## tetragonal Mn2FeCoC4 (I-4, no. 82)
DFT-PBEsol results
density of states within about 0.2 eV of the Fermi energy: 0.430 states/eV per atom
spin polarisation in the vicinity of the Fermi level: -90.36 %
maximum spin magnetic moment on a single atom: 0.658 μ_B

## rhombohedral Sr2CoAl (R3m, no. 160), on the lattice of Sr2PdAl
AM05 results
density of states within about 0.2 eV of the Fermi energy: 0.977 states/eV per atom
Fermi-surface average of vF: 3.029 10⁵ m/s

## orthorhombic Pd2B (Pnnm, no. 58), at 4 GPa
DFT (r2SCAN) results
density of states within about 0.2 eV of the Fermi energy: 0.258 states/eV per atom

## monoclinic Rh3Cu7 (Cm, no. 8)
vdW-DF-C09 results
density of states within about 0.2 eV of the Fermi energy: 0.803 states/eV per atom

## tetragonal La2RhPt3Sn4 (P-4m2, no. 115)
v2-sregTM results
density of states within about 0.2 eV of the Fermi energy: 0.638 states/eV per atom

## 4H-elemental silver
SCC-DFTB (tight binding) results
density of states within about 0.2 eV of the Fermi energy: 0.342 states/eV per atom
Fermi-surface average of vF: 11.54 10⁵ m/s

## tetragonal Ta3Cr2 (I4/mmm, no. 139)
DFT (r2SCAN) results
density of states within about 0.2 eV of the Fermi energy: 1.152 states/eV per atom

## hexagonal VCu3 (P6_3/mmc, no. 194)
DFT (r2SCAN) results
density of states within about 0.2 eV of the Fermi energy: 0.895 states/eV per atom
maximum spin magnetic moment on a single atom: 2.221 μ_B

## rhombohedral Y4Ag2InGa (R-3m, no. 166)
MS0 results
density of states within about 0.2 eV of the Fermi energy: 0.604 states/eV per atom

## Ti2C (P-3m1), on the lattice of Zr2C
AM05 results
density of states within about 0.2 eV of the Fermi energy: 1.094 states/eV per atom
Fermi-surface average of vF: 1.978 10⁵ m/s

## hexagonal Ti3MoCo3Al (P-6m2, no. 187)
vdW-DF-C09 results
density of states within about 0.2 eV of the Fermi energy: 0.985 states/eV per atom

## orthorhombic ordered Ti0.75Hf0.25C (Cmmm, no. 65), -1% biaxial strain in the (001) plane
rSCAN results
density of states within about 0.2 eV of the Fermi energy: 0.131 states/eV per atom